{"formula": "Y2ScB2N3", "sg": "Cmmm", "xc": "r2SCAN meta-GGA", "calculated density [g/cc]": 5.07, "cohesion energy [eV per atom]": 6.46, "DOS at the Fermi level [per eV per atom]": 0.152}
{"formula": "Li2MgPb3", "sg": "Cmmm", "xc": "r2SCAN, for the best-conducting or the mean polarisation", "ħω_p of the lowest plasmon (most conductive polarisation or polarisation average) [eV]": 3.16}
{"formula": "H4 Hf1 Mg1", "sg": "R-3m", "xc": "PBEsol, at 300 K with vibrations", "PBEsol volume at room temperature including vibrational effects [Å^3/atom]": 8.85}
{"formula": "Br2 Cl1 Ga1 O6", "sg": "P21", "xc": "r2SCAN meta-GGA", "total magnetic moment per atom [Bohr magnetons per atom]": 0.00}
{"formula": "B1 Ca3 N3", "sg": "P4/mmm", "xc": "r2SCAN meta-GGA", "calculated minimum direct band gap [eV]": 0.90}
{"formula": "Zr2MoCd", "sg": "P4/mmm", "xc": "r2SCAN+rVV10", "calculated density [g/cc]": 8.10, "signed distance to the hull of all other phases (positive above) [meV per atom]": 12, "cohesion energy [eV per atom]": 4.95, "DOS at the Fermi level [per eV per atom]": 0.80}
{"formula": "B2 O6 Sn1 Zr1", "sg": "R-3", "xc": "r2SCAN+rVV10", "total magnetic moment per atom [Bohr magnetons per atom]": 0.00}
{"formula": "Bi1 Hg3 Sr1", "sg": "I4mm", "xc": "r2SCAN meta-GGA", "E_f [eV per atom]": -0.38}
{"formula": "zinc gallate (ZnGa2O4)", "sg": "I-42d", "xc": "r2SCAN, averaged at 300 K", "average hole effective mass [mₑ]": 5.14}
{"formula": "Cu1 Hf1 Na1 Se3", "sg": "Cmcm", "case": "gap: HSE06, wavelength: 589, thickness: 500", "xc": "an independent-particle absorption spectrum (r2SCAN, shifted to HSE06's gap)", "calculated offset of the absorption edge above Eg [eV]": 0.06, "RI at 589 nm": 3.26, "optical anisotropy Δn (589 nm)": 0.787}
{"formula": "Li1 Ni4 P4 Sr1", "sg": "P4/mmm", "xc": "r2SCAN meta-GGA", "total magnetic moment per atom [Bohr magnetons per atom]": 0.00}
{"formula": "Au1 Co1 O2", "sg": "P63/mmc", "xc": "r2SCAN+U", "calculated minimum direct band gap [eV]": 1.56}